Computed values

Within PBEsol ΔSCF on r2SCAN+rVV10 geometries, a surface Pt atom (bonded to 9 Pt, and to B of the adsorbate; 0.1 Å above the adsorbate-free surface's top heavy atom; one of 2 alike) beside the adsorbed product of the step BCl3 → BCl2* + Cl* on clean (111) surface of platinum (adsorption density 0.94 nm⁻²) (remark: its lab check passed, but had no case like this; the program warned about the relaxation's electronic state; the product may have lower forms) is found to have a Pt 4f7/2 BE (vs. E_F, one-point calibration to experiment) of 71.18 eV and a platinum 4f7/2 core-electron binding energy shift (ΔCEBE) from the same level in the substrate of 0.12 eV.